## IGZO (P2/m), substitutional aluminum impurity at the gallium site neighboring a substitutional aluminum impurity at the zinc site (Al_Ga–Al_Zn), host with row-type Ga–Zn order, defect in charge state q = +1
r2SCAN results
remark: such values missed their lab check
initial-state O 1s BE shift vs. pristine bulk (one atom, 2.7 Å from defect center): 0.81 eV
initial-state ΔE_B(O 1s), defective minus perfect crystal, for a single atom 3.3 Å from the defect centre (lower signed value of 2 site types there): 0.03 eV
O 1s BE shift vs. defect-free bulk in the initial-state approximation (single atom 3.3 Å from the defect centre, higher-valued of 2 environments at this distance): 0.57 eV
initial-state O 1s BE shift vs. pristine bulk (one atom, 3.5 Å from defect center): 0.53 eV
initial-state O 1s BE shift vs. pristine bulk (one atom, 3.6 Å from defect center): 0.50 eV

## single O₂ molecule on pristine free-standing 2D SiO₂ (hexagonal bilayer)
transition-state theory on RPBE-D3(0) on r2SCAN+rVV10 geometries results
remark: not checked against measurements; rough, by a factor of ten or more; no tunnelling
common logarithm of the passage rate in s⁻¹ through one opening from gas at 1 bar and 25 °C: -6.4
common logarithm of the passage rate in s⁻¹ through one opening from gas at 1 bar and 400 °C: 0.0

## homogeneous gas reaction MoO₂I₂ + NH₃ → MoO(NH₂)(OH)I₂ (addition route)
ωB97X-D3(BJ) results
molar reaction entropy Δ_rS at T = 298 K and p = 1 bar: -140.9 J/(mol K)
zero-point energy correction to the reaction enthalpy: 6.0 kJ mol⁻¹

## gas-phase reaction V(NMe2)4 + NH3 → V(NH2)(NMe2)3 + HNMe2
ωB97M(2)//PBE0-D3(BJ) results
remark: not checked against measurements; the barrier from the reactants' complex may be much higher
apparent enthalpy barrier of the single step at 298 K, relative to infinitely separated reactants: 64.0 kJ mol⁻¹

## β-silicon nitride (P6₃/m), substitutional carbon impurity at the silicon site neighboring hydrogen at an interstitial site (C_Si–Hᵢ), spin magnetic moments of 0 and 1 μB in charge states -1 and -2, respectively
r2SCAN results
remark: it has rearranged away from the named sites; one charge is never the lowest (negative U); from an extrapolated curve; such values missed their lab check
E_rel (q = -2, from the q = -1 geometry): 2.13 eV

## alpha-Al2O3 (R-3c), Nb on Al's site, charge +2, no free-carrier scattering, averaged over directions
HSE06 (partly with r2SCAN force constants) + T-matrix and Boltzmann transport results
remark: the same calculation in r2SCAN missed its lab check on dopants that give free carriers; the defect's scattering is probably a little low; may not be converged in the phonon mesh
lattice contribution to the thermal conductivity at 300 K with 1 × 10¹⁷ defects per cm³: 37.3 W/(m K)
k_L (300 K, defect conc. 1e18 cm⁻³): 37.1 W/(m K)
κ_ph (T = 300 K, n_def = 1 × 10¹⁹ cm⁻³): 35.4 W/(m K)
κ_L at 300 K with 1 × 10²⁰ defects/cm³: 27.0 W/(m K)
phonon thermal conductivity at 300 K and a defect density of 1 × 10²¹ cm⁻³: 13.5 W/(m K)

## alpha-aluminum fluoride, substitutional arsenic impurity at the aluminum site (As_Al)
HSE06 results
remark: a charge may not be stable; the host's gap may be too narrow
ε(0/1-) − E_v: 8.71 eV
E_c − ε(0/1-): 1.82 eV
ε(1-/2-) − E_v: 8.94 eV
E_c − ε(1-/2-): 1.60 eV

## reaction of H₂O₂ with Ge(OH)₃(SnH₃) in water to give H₂O and Ge(OH)₃(OSnH₃), solutes in molecular (undissociated) form, 1 M in pure water, implicit solvation only
DLPNO-CCSD(T)/CBS//B3LYP-D4 plus ωB97M-V/SMD solvation results
remark: checked against only a few measurements
free energy of reaction ΔG_r (T = 25 °C): -367.2 kJ mol⁻¹

## Zn and Zr co-doped wurtzite GaN (16.7% and 16.7% of cation sites, respectively), (0001) thin film under +2% biaxial strain, one quasirandom Ga₃₂Zn₈Zr₈N₄₈ supercell, monodomain state
r2SCAN results
remark: not checked against measurements
33 component of the piezoelectric stress tensor e: 2.16 C m⁻²
31 component of the piezoelectric stress tensor e: -0.29 C m⁻²
15 component of the piezoelectric stress tensor e: -0.15 C m⁻²
piezoelectric modulus e31,f of a laterally clamped film: -1.23 C m⁻²

## non-crystalline In–Ga–Zn oxide with [In]:[Ga]:[Zn] = 1:1:2, Zn atom (neighbours O at 1.88, 1.88 and 2.01 Å; nearest metal Zn at 2.91 Å; 1.94 Å from the defect) at an O vacancy (charge +2; the missing O was bonded to 1 Ga and 2 Zn; nearest metals Zn at 1.9 Å, Zn at 2.1 Å, Ga at 2.6 Å, Ga at 3.1 Å and Zn at 3.2 Å)
r2SCAN results
remark: not checked against measurements; a learned potential made the glass; without the cell's charged background, about 0.2 eV higher per unit of positive charge; with the core hole its sign may differ
Zn 1s XPS binding energy shift (initial-state approximation) referenced to the mean of all Zn sites in the defect-free film: 0.74 eV
initial-state Zn 1s core-level binding energy shift relative to the same atom in the defect-free structure: 1.37 eV

## pristine Pt(111), reaction Mo(CO)6 → Mo(CO)5* + CO*, supercell area of 1.07 nm²
RPBE//r2SCAN+rVV10 results
remark: r2SCAN+rVV10 missed its lab check on barriers; its electronic state is in doubt
transition-state energy relative to the separated reactants: -0.13 eV

## niobium disilicide (P6₂22), 0.2 at.% Nb-rich
RPBE + dilute-defect thermodynamics results
remark: the same calculation in r2SCAN missed its lab check on diffusion in compounds; a lower path may exist
apparent activation energy for diffusion parallel to c by the Nb vacancy mechanism at 300 °C, formation and migration energies combined: 8.75 eV
Q_eff ∥ c (300 °C, Si antisite-vacancy pair, formation + migration): 13.85 eV
effective diffusion activation energy parallel to c at 300 °C, divacancy mechanism, including formation and migration terms: 7.59 eV

## amorphous In-Ga-Zn oxide (In:Ga:Zn = 3:1:1), O atom (bonded to 3 In; 3.92 Å from the defect) at an O vacancy holding one H (charge +1; as H on metal; the missing O was bonded to 2 In and 1 Ga; nearest metals Ga at 1.6 Å, In at 2.2 Å, In at 2.6 Å, In at 3.2 Å and In at 3.6 Å)
LAK on r2SCAN geometries results
remark: such values missed their lab check; a learned potential made the glass
¹⁷O NMR quadrupolar coupling parameter C_Q: -2.07 MHz

## initially bare Si(100), with buckled dimers (p(2×2)), after adsorbing 10.2 H per nm², removal of one surface atom as SiH2(g), 1.18 nm² cell
rev-vdW-DF2//r2SCAN+rVV10 results
remark: not checked against measurements; a rebuilt layer, which a real surface needn't reach; an upper bound
energy required for removal at the least strongly held site found, any ligands being taken from the surface: 4.35 eV

## hydroxylated monoclinic HfO2(-111), with 2.3 terminal OH and 2.3 bridging OH per nm², etch step *Hf + *OH + HF(g) → *Hf-F + H2O(g) (HF turning OH into H2O), 1.31 nm² cell
r2SCAN+rVV10 results
change in zero-point energy on adsorption, before reaction: 0.08 eV
reaction ZPE change, ΔZPE_rxn (separated products minus separated reactants): 0.01 eV

## reaction Ru(C2H5)Cp(CO)2(g) + 19/2 O2(g) → Ru(s) + 7 CO2(g) + 2 CO(g) + 5 H2O(g)
ωB97M-V with measured sublimation enthalpies results
remark: this method missed its lab check
change in enthalpy on reaction, ΔH, at 298 K: -40.61 eV

## HCOOH adsorbed on bare bixbyite Y2O3(111), coverage 0.52 per nm², intact
RPBE-D3//r2SCAN+rVV10 results
remark: at best metastable, as a reacted form is lower in r2SCAN+rVV10
adsorption energy (negative if bound): -1.08 eV

## the gas-phase ion-pair formation e⁻ + ZrMe(OMe) → ZrMe⁺ + OCH3⁻ + e⁻
ωB97M-V//ωB97X-D3(BJ) results
remark: not checked against measurements; a ground state's spin is unsure
0 K thermochemical limit for the reaction: 9.61 eV

## CH₃NCH₂ adsorbed at the Al-terminated γ-TiAl(110) surface
detailed balance with unit sticking on r2SCAN+rVV10//rev-vdW-DF2 results
remark: the same calculation in rev-vdW-DF2 missed its lab check on binding energies; the slab's lower magnetic state isn't used
log10 of the desorption rate constant in s⁻¹ at 200 °C: 1.0
log10 of the desorption rate constant in s⁻¹ at 300 °C: 3.9
log10 of the desorption rate constant in s⁻¹ at 400 °C: 6.0

## layer of adsorbed F atoms on Si-terminated ZrSi₂(021) (c < a < b setting), A = 0.92 nm²
r2SCAN+rVV10//rev-vdW-DF2 results
remark: not checked against measurements; lies above a mixture of thinner and denser layers in rev-vdW-DF2
mean formation energy per adsorbate at 4.4 per nm², against F₂(g): -4.29 eV

## intermediate in the aqueous cleavage of the Si-O bond of Si(OH)3-OSi(OH)3 (a cluster model of SiO2) by water (helped by F⁻), 3 further explicit waters, etchant at 1 mol/L, associative path; at this point: adduct
ωB97M-V/SMD//B3LYP-D4 results
Wiberg bond index of the Si–O bond to the leaving group: 0.64
IAO charge on the central Si atom: 1.86 e
q_IAO(leaving O): -1.03 e

## the aqueous conversion of [ZnCl3(H2O)]⁻ (tetrahedral, singlet) to [ZnCl3]⁻ (trigonal planar, singlet), balanced by liquid water
r2SCAN-D4/SMD//B3LYP-D4 with no outer waters results
remark: not checked against measurements
standard Gibbs energy change (ΔG°, 25 °C): 20.5 kJ mol⁻¹

## gaseous Ru(CO)2(N2)⁺, cation of: dicarbonyl(dinitrogen)ruthenium
ωB97M-V//ωB97X-D3(BJ) results
lowest-energy spin multiplicity: 2

## AlN(10-10), with one NH2 on each top Al and one H on each top N, band of the bend of NH bonded to three Al (the lower in wavenumber of 2 such; one mode per cell) at the reacting site after the step N-H* + MoO2Cl2 → N-MoO2Cl* + HCl, 0.9 nm² cell
r2SCAN+rVV10 results
remark: not checked against measurements; the product may have lower forms
integrated IR absorption intensity per cell, polarised along the surface normal: 10 km/mol

## 180° wall between polar domains on the (10-10) plane of wurtzite Ga₀.₈₃₃B₀.₁₆₇N, inversion boundary IDB* with zigzag structure, one sample of random alloy disorder on 216 sites
r2SCAN+rVV10 results
average length of the bonds formed by Ga within a ferroelectric domain: 1.937 Å
average length of the bonds formed by B within a ferroelectric domain: 1.632 Å
average gallium bond length at the domain wall: 1.930 Å
average boron bond length at the domain wall: 1.638 Å

## amorphous In-Zn oxide (In:Zn = 1:3), O atom (bonded to 1 In and 3 Zn; to 1 In and 4 Zn without the defect; 2.94 Å from the defect) at interstitial H (charge +1; as a hydroxyl; nearest metals Zn at 2.5 Å, In at 2.6 Å, Zn at 2.6 Å, Zn at 2.6 Å and Zn at 2.6 Å)
HSE06 on r2SCAN geometries results
remark: such values missed their lab check; a learned potential made the glass
¹⁷O NMR quadrupolar coupling parameter C_Q: 3.91 MHz

## ordered Hf₀.₅Zr₀.₅O₂ (P-1), substitutional silicon impurity at the zirconium site (Si_Zr), atomically ordered alloy
HSE06 results
remark: the carriers may be the host's own; a charge may not be stable
maximum stable charge state: 4 e

## pristine W(110), reaction [C4H7O]* + Ru(tmm)(CO)3 → [C4H7O]Ru(tmm)(CO)2* + CO (Ru(tmm)(CO)3 = tricarbonyl(trimethylenemethane)ruthenium) at a full inhibitor layer of butanal (bound by butanal → C4H7O* + ½ H2; 4.0 per nm²), A = 1.48 nm², P = 10 Pa
transition-state theory on rev-vdW-DF2//r2SCAN+rVV10 results
remark: not checked against measurements; from a constrained structure, not a true saddle; the final products' energy is unknown; with estimated vibrations
log10 of the net rate per site in s⁻¹ at 150 °C, ignoring competing reactions: -36.0
log10 of the net rate per site in s⁻¹ at 250 °C, ignoring competing reactions: -29.8
log10 of the net rate per site in s⁻¹ at 350 °C, ignoring competing reactions: -25.5

## H-capped Si₀.₅Ge₀.₅(100)-(2×1) (one H per dimer atom) after uptake of 1.6 HCl per nm², reaction HCl(g) → HCl(surface, split or whole), cell area 1.23 nm²
RPA@PBEsol//r2SCAN+rVV10 results
remark: r2SCAN+rVV10 missed its lab check on metals; a rebuilt layer, which a real surface needn't reach; one random arrangement of the alloy
mean differential reaction energy over the range from zero to this coverage: -0.82 eV

## gaseous MoO2H, name: hydridodioxomolybdenum
B2GP-PLYP-D3(BJ)//ωB97X-D3(BJ) results
remark: not checked against measurements
vertical ionization energy: 8.88 eV
adiabatic ionisation potential (AIP) for forming the rearranged cation: 8.22 eV
vertical electron affinity: 1.49 eV
electron affinity (adiabatic): 2.03 eV

## Mg2Rh (I4/mmm)
r2SCAN results
remark: not checked against measurements
Mg s-state weight in the summed PDOS at E_F: 23 %
Mg p contribution to the projected density of states at the Fermi level: 27 %
Mg d contribution to the projected density of states at the Fermi level: 1 %
Rh s-state weight in the summed PDOS at E_F: 8 %
Rh p contribution to the projected density of states at the Fermi level: 12 %
Rh d contribution to the projected density of states at the Fermi level: 30 %

## non-crystalline In–Ga–Zn oxide with [In]:[Ga]:[Zn] = 2:3:1, O atom (bonded to 2 In and 1 Ga; 3.05 Å from the defect) at an O vacancy holding two H (charge +2; as one H on metal and a hydroxyl; the missing O was bonded to 2 In, 1 Ga and 1 Zn; nearest metals Ga at 1.8 Å, In at 2.2 Å, Zn at 2.5 Å, In at 2.5 Å and In at 3.6 Å)
r2SCAN results
remark: such values missed their lab check; a learned potential made the glass
¹⁷O NMR quadrupolar coupling parameter C_Q: 6.23 MHz
asymmetry parameter of the nuclear quadrupole interaction: 0.28